{"formula": "Nb(N(CH3)2)3(ad) → Nb(N(CH3)2)2(ad) + N(CH3)2(ad) on NbSi2(10-12) (Si-terminated)", "xc": "rev-vdW-DF2", "remark": "this method puts whole depositions too far uphill", "reaction energy at infinite separation of the adsorbed species [eV]": -0.46}
{"formula": "amorphous Al2O3 with 7.2 OH per nm²", "case": "reaction O-[C3H9Si]* + Hf(NMe2)4 → O-Hf(NMe2)3* + [C3H9Si]NMe2 (Hf(NMe2)4 = tetrakis(dimethylamido)hafnium) at a full inhibitor layer of (dimethylamino)trimethylsilane (bound by SiMe3(NMe2) + H* → SiC3H9* + C2H7N; 2.7 per nm²), 1.11 nm² cell", "xc": "optB88-vdW//r2SCAN+rVV10", "remark": "not checked against measurements; one patch of a glass that a learned potential made; the slab has a lower form", "reaction energy from the separated reactants to the adsorbed products [eV]": -0.10, "reaction energy from the separated reactants to the separated products [eV]": -0.28}
{"formula": "step in which adsorbed Ti(CH3)Cl2 and adsorbed AlH3Cl react to give adsorbed TiH(CH3)Cl2 and adsorbed AlH2Cl on Al-terminated Al3Ti(110)", "xc": "r2SCAN+rVV10//rev-vdW-DF2", "remark": "this method puts whole depositions too far uphill; may include the slab's own magnetism", "reaction energy at infinite separation of the adsorbed species [eV]": -0.41}
{"formula": "amorphous Si3N4 with 4.3 NH2 and 4.3 NH per nm²", "case": "reaction NH2* + benzotriazole → C6H4N3* + NH3, 1.16 nm² cell", "xc": "rev-vdW-DF2//r2SCAN+rVV10", "remark": "not checked against measurements; its edge-sharing tetrahedra may be unusually reactive; one patch of a glass that a learned potential made; the slab has a lower form", "reaction energy from the separated reactants to the adsorbed products [eV]": -0.71, "reaction energy from the separated reactants to the separated products [eV]": -0.22, "E_des of the gaseous product [eV]": 0.49}
{"formula": "the reaction CH2NH* → CH2N* + H* on Al-terminated RuAl(100)", "xc": "optB88-vdW//rev-vdW-DF2", "remark": "not checked against measurements", "reaction energy at infinite separation of the adsorbed species [eV]": 0.21}
{"formula": "clean Cu(111) surface", "case": "reaction Ru(tmm)(CO)3 → Ru(tmm)(CO)2* + CO* (Ru(tmm)(CO)3 = tricarbonyl(trimethylenemethane)ruthenium) at a full inhibitor layer of pyridine (bound by pyridine → C5H4N* + ½ H2; 4.7 per nm²), 1.48 nm² surface unit cell", "xc": "optB88-vdW//r2SCAN+rVV10", "remark": "not checked against measurements; a surface atom is drawn up, over an unknown barrier", "reaction energy from the separated reactants to the adsorbed products [eV]": 1.33}
{"formula": "reaction CO2* → CO* + O* on Al/Ni-terminated NiAl(110) precovered with 4.3 CO per nm²", "case": "0.94 nm² surface supercell", "xc": "RPBE//rev-vdW-DF2", "remark": "not checked against measurements", "reaction energy at infinite separation of the adsorbed species [eV]": -0.99}
{"formula": "HCN* → CH* + N* step on an Ru(0001) surface pre-dosed with 9.8 CH per nm²", "case": "1.02 nm² surface supercell", "xc": "rev-vdW-DF2", "remark": "not checked against measurements", "reaction energy at infinite separation of the adsorbed species [eV]": -0.67}
{"formula": "the reaction CH3CH2I* → C2H5* + I* on Ni(111)", "xc": "r2SCAN+rVV10//rev-vdW-DF2", "remark": "not checked against measurements", "reaction energy at infinite separation of the adsorbed species [eV]": -1.47}
{"formula": "vitreous LaAlO3", "case": "reaction La-O + H2O → La-OH + H-O of one molecule with one La-O bond, attack at La in 8-fold O coordination, breaking a typical 2.5 Å bond to O, which has 1 Al and 3 La nearest neighbors and bond angles of 92°, 98° and 104° with that bond", "xc": "r2SCAN+rVV10", "remark": "this method missed its lab check on reaction energies; a learned potential made the glass; other bonds change too; the search is unsure in glasses with a metal; the attacked bond doesn't fully break", "energy change on reaction, starting from the free gas and the gas-free glass (negative when favoured) [eV]": -0.34}
{"formula": "clean TiN(100) surface", "case": "reaction MoOCl4 → MoOCl3* + Cl* at a full inhibitor layer of acetylacetone (enol) (bound by Hacac → C5H7O2* + ½ H2; 3.4 per nm²), less one molecule per cell,, 1.78 nm² surface unit cell", "xc": "optB88-vdW//r2SCAN+rVV10", "remark": "not checked against measurements; its electronic state is in doubt", "reaction energy from the separated reactants to the adsorbed products [eV]": -2.77}
{"formula": "Ag(111) with 3.5 Br per nm² on its terrace", "case": "etch step *AgBr + *Br → AgBr2(g) (the Ag is an adatom, and takes Br from the terrace), 1.15 nm² cell", "xc": "RPBE//r2SCAN+rVV10", "remark": "not checked against measurements; another form of the site takes a further ligand with no barrier", "ΔE_rxn before desorption of the products [eV]": -0.03, "reaction energy, final state the adsorbed product in its most stable form found [eV]": -0.42}
{"formula": "clean W(110) surface", "case": "reaction Ta(NMe2)5 → Ta(NMe2)4* + NMe2* (Ta(NMe2)5 = pentakis(dimethylamido)tantalum) at a full inhibitor layer of (dimethylamino)trimethylsilane (bound by SiMe3(NMe2) → SiC5H14N* + ½ H2; 2.0 per nm²), less one molecule per cell,, 1.48 nm² surface unit cell", "xc": "optB88-vdW//r2SCAN+rVV10", "remark": "not checked against measurements; a product has no bond to the surface, and might desorb", "reaction energy from the separated reactants to the adsorbed products [eV]": -1.17}
{"formula": "a-TiO2 (4.1 OH/nm²)", "case": "reaction [C4H9S]* + Ru(tmm)(CO)3 → [C4H9S]Ru(tmm)(CO)2* + CO (Ru(tmm)(CO)3 = tricarbonyl(trimethylenemethane)ruthenium) at a full inhibitor layer of butanethiol (bound by BuSH + OH* → C4H9S* + H2O; 2.7 per nm²), less one molecule per cell,, 1.46 nm² surface unit cell", "xc": "rev-vdW-DF2//r2SCAN+rVV10", "remark": "not checked against measurements; one patch of a glass that a learned potential made", "reaction energy from the separated reactants to the adsorbed products [eV]": 0.16, "reaction energy from the separated reactants to the separated products [eV]": 0.32}
{"formula": "reaction Hf(N(CH3)2)(NH)* + H* → Hf(NH)* + HN(CH3)2* on Hf/N-terminated HfN(100)", "xc": "optB88-vdW//rev-vdW-DF2", "remark": "this method puts whole depositions too far uphill; the program warned about an electronic state", "reaction energy at infinite separation of the adsorbed species [eV]": 1.65}
{"formula": "surface reaction SiF2_ad → SiF_ad + F_ad on Si-precovered, Si-terminated C54-TiSi2(111) (17.6 Si_ad nm⁻²)", "case": "1.36 nm² surface supercell", "xc": "optB88-vdW//rev-vdW-DF2", "remark": "not checked against measurements; the surface itself rearranges; the layer rearranges into a lower form than its reference; the layer has a lower arrangement that the search missed; the search may have missed a lower arrangement of the layer", "reaction energy at infinite separation of the adsorbed species [eV]": 0.20}